| Compound | Symmetry | Case | Method | Remark | E_vac − E_VBM [eV] |
|---|---|---|---|---|---|
| MoCrO5S | Pm, no. 6 | free-standing 2D crystal, 1 layer thick | PBE | doubtful | 7.87 |
| iron disulfide | - | slab model of the (001) surface, approx. thickness 8 Å, Te instead of the outermost S | LDA | - | 4.64 |
| Ga2GeSiO7 | Cm, no. 8 | (010) facet, 8.2 Å thick film | PBE | - | 7.57 |
| GaSe | - | neutral Se vacancy in a sheet, 36-atom cell | r2SCAN | - | 5.65 |
| ZrO2 | P42/nmc | (100) surface, 5.4 Å film | BLYP | - | 4.81 |
| SnGe3S2Se6 | - | free-standing 2D crystal | HSE06 | doubtful | 6.16 |
| indium monoselenide | R3m, no. 160 | free-standing 2D crystal, 2 ML | optB88-vdW | - | 5.89 |
| SnSSe | - | Se_S (q = 0) (site 2 of 3) in a sheet, 27-atom supercell | RPBE | doubtful | 6.05 |
| H2CdO2 | - | V_O (q = 0) in a sheet, 35-atom supercell | PBE+D3(BJ) | doubtful | 4.16 |
| c-boron nitride | - | (110) facet, 5.1 Å thick film | PBE0@PBE | - | 7.79 |
| arsenic triselenide | R-3m, no. 166 | free-standing 2D crystal, 3 ML | PBE+D3(BJ) | - | 5.07 |
| GeSiO4 | Pmn21, no. 31 | (100) facet, 8.3 Å thick film | LDA | - | 7.20 |
| thortveitite-type Cd2As2O7 | C2/m | (110) surface, 10.9 Å film | PBE+D3 | - | 7.30 |
| Sn3GeSe8 | P-3m1 | sheet, 2 layers | HSEsol | - | 6.40 |
| In2GaAs3 | Cc, no. 9 | (010) facet, 19.0 Å thick film | PBEsol | - | 4.86 |
| CdI2-type manganese(II) iodide | - | free-standing 2D crystal, 2 ML | rev-vdW-DF2 | not the ground state | 5.50 |